Calculated properties

- PuRu intermetallic in Pm-3m, (110) surface, slab thickness = 14.1 Å: DFT-LDA (remark: doubtful: it includes the strain energy of another functional's geometry) surface energy 1.47 J m⁻²
- Ti2ZnN MAX phase: DFT (PBEsol) V/N 12.8 Å³/atom
- Pt2Ni3Al5 intermetallic in P4/mmm, neutral vacant Ni site (8-fold site), vs. pure elements, 40 atoms/cell: r2SCAN meta-GGA defect formation enthalpy ΔH_f 1.02 eV
- SrGaSi in P-6m2, Zn substituting for Ga, 1 in 8: TASK DOS near E_F (about ±0.4 eV) 0.269 states/eV per atom
- AgCu4 intermetallic in C2/m, (001) surface, slab thickness = 8.2 Å: rev-vdW-DF2 work function Φ 4.67 eV
- haradaite (SrVSi2O7), P on the O site (site 4 of 4), 1 out of 28: vdW-DF2 net μ_spin per cell 3 Bohr magnetons, maximum local spin moment 0.959 Bohr magnetons
- Ta5Ru6Cu intermetallic in Immm, (001) surface, slab thickness = 6.6 Å: PET-OMat-S (machine-learned potential) surface energy 2.44 J m⁻²
- vanadium silver gallium carbide (V4AgGaC2) in P-6m2, (11-20) surface, slab thickness = 4.3 Å: HSE12 (remark: doubtful: it includes the strain energy of another functional's geometry) surface energy 2.39 J m⁻²
- LaCuIn intermetallic in P-62m: AM05 (remark: doubtful: it includes the strain energy of another functional's geometry) ΔH_f -0.35 eV atom⁻¹
- NbPtCu, (11-20) film, about 9 Å thick: HSE06 hybrid DFT DOS near E_F (about ±0.2 eV) 0.678 states/eV per atom
- silicon dioxide in P1: DSH theoretical max. energy gap near E_F 11.18 eV, theoretical HOMO-LUMO gap 11.18 eV; vs expt.: SiO2 (amorphous): band gap 8.9 eV (approximate)
- radium gallium bromide (RaGa2Br6) in R3, 2D form, 4L: mTASK (remark: doubtful) EA 2.73 eV
- scandium indium aluminum nitride (Sc3InAl2N6) in Pmmm: r²SCAN+D3(BJ)-ATM theoretical max. energy gap near E_F 1.181 eV, theoretical HOMO-LUMO gap 1.181 eV
- Sb2SSeTe, 2D form: r2SCAN meta-GGA (remark: doubtful: the cell's symmetry or starting geometry may have kept it from a lower structure) lattice constant a 4.089 Å, unit cell dimension b 21.11 Å, thickness d from the bottommost to the topmost atom 7.322 Å
- TiVFeCo intermetallic in F-43m: PBEsol+DMFT largest persistent d-electron local moment in the paramagnet 0.715 Bohr magnetons, max. d-shell μ_inst 1.964 Bohr magnetons, quasiparticle mass enhancement 1.975
- BiAs3Se6 in P21/m, (010) surface, slab thickness = 7.7 Å: HSE06 hybrid DFT ionization potential (IP) 5.65 eV
- Sc3AsTe in P21/m, La on the Sc site (12-fold site), 1 out of 18: r²SCAN+SOC DOS near E_F (about ±0.4 eV) 0.763 states/eV per atom
- ordered VW0.5Mo0.5Te4 in P3m1, Cr on the Mo site, 1 out of 4: r²SCAN+rVV10 (remark: doubtful) net μ_spin per cell 8.009 Bohr magnetons, maximum local spin moment 2.484 Bohr magnetons
- strontium calcium gold nitride (SrCaAuN) in Cmcm, (110) surface, slab thickness = 10.8 Å: r2SCAN meta-GGA theoretical minimum direct band gap 0.396 eV
- Mo2AsS2 in P21/m, (010) surface, slab thickness = 6.3 Å: DFT (PBEsol) surface energy 1.43 J m⁻²
- Ti6C2O in P42/mnm, B on the C site, with 12.5% boron: OFR2 DOS near E_F (about ±0.4 eV) 0.575 states/eV per atom
- Fe4Pt3Pd2 intermetallic in C2/m: MACE-MPA-0 (machine-learned potential) V/N 14.3 Å³/atom
- CoSn4 intermetallic in Ccce, (110) surface, slab thickness = 10.9 Å: DFT-LDA (remark: doubtful: it includes the strain energy of another functional's geometry) surface energy 0.85 J m⁻²
- KNbO3 in Pm, Zn substituting for Nb, 1 in 8: DFT (PBEsol) substitution energy E_sub 10.31 eV
- magnesium metasilicate post-perovskite in Cmcm: DD-RSH-CAM theoretical max. energy gap near E_F 9.235 eV, theoretical HOMO-LUMO gap 9.235 eV; vs expt.: MgSiO3 (enstatite, Pbca): band gap 8.8 eV (300 K, normal-incidence specular reflectance)
- BaTa2O6 in P-31m, (11-20) surface, 8.0 Å film: HSE06 hybrid DFT EA 3.04 eV
- cesium lead bismuth chloride (CsPbBiCl6) in P312, (11-20) surface, slab thickness = 11.0 Å: HSE06 hybrid DFT ionization potential (IP) 7.63 eV
- Sn2Ge2S3Se5 in Pm: rVV10 minimum optical phonon frequency ω_min at the Γ point (imaginary modes negative) 53.36 cm-1
- Mo4Cr5 in I4/mmm, (110) surface, 18.9 Å film: DFT (PBEsol) surface energy 2.99 J m⁻²
- zirconium niobium selenide (Zr2NbSe6), I on the Se site (next to 1 Nb and 2 Zr) in a sheet, 1 out of 18: PET-OMAD-S (machine-learned potential) substitution energy E_sub 0.18 eV
- SnPtO4 in P2/m, neutral O vacancy (next to 2 Pt and 1 Sn), 24-atom cell, from the pure elements: SevenNet-0 (machine-learned potential) (remark: doubtful) defect formation enthalpy ΔH_f 1.88 eV
- magnesium vanadium iron oxide (Mg6VFeO8) in P4/mmm, neutral vacant Mg site (site 3 of 3), vs. pure elements, 32 atoms/cell: rMS-RPBEl (remark: doubtful: it includes the strain energy of another functional's geometry) defect formation enthalpy ΔH_f 1.73 eV